Computed values

Ge, aluminum on a lattice site adjacent to nitrogen on a lattice site (Al_Ge–N_Ge), M_tot = 0 μ_B at q = 0, M_tot = 1 μ_B at q = -1 by DD-r2SCAN + one-dimensional multiphonon theory with HSE06 coupling (remark: one charge is never the lowest (negative U); from an extrapolated curve; near or past the s-wave limit, so it only shows fast capture; such values missed their lab check badly, and real capture can be far faster) => direct multiphonon capture cross-section at 300 K (electron capture at charge 0) 2.2e-13 cm²
H3PO4-mediated W–O bond scission in the WO3 model cluster WO2(OH)-OWO2OH in water, no additional explicit H2O molecules, 1 mol/L etchant, path in which the incoming group first binds to the metal by PBE0-D3(BJ)/SMD//B3LYP-D4 (remark: this method missed its lab check; includes the metal's uptake of water; the metal may hold too few waters; forms with a further bridge, which can be much lower, were left out) => Gibbs energy of the reactant complex relative to the separated reactants (25 °C) -17.0 kJ/mol, Gibbs energy of the first transition state relative to the separated reactants (W-O forms, 25 °C) -4.7 kJ/mol, Gibbs energy of the first intermediate relative to the separated reactants (with the bond whole and a new group other than water on the metal, 25 °C) -21.5 kJ/mol, Gibbs energy of the second transition state relative to the separated reactants (W-O forms, 25 °C) -2.2 kJ/mol, Gibbs energy of the second intermediate relative to the separated reactants (with the bond whole and a new group other than water on the metal, 25 °C) -10.5 kJ/mol, Gibbs energy of the product complex relative to the separated reactants (25 °C) 3.0 kJ/mol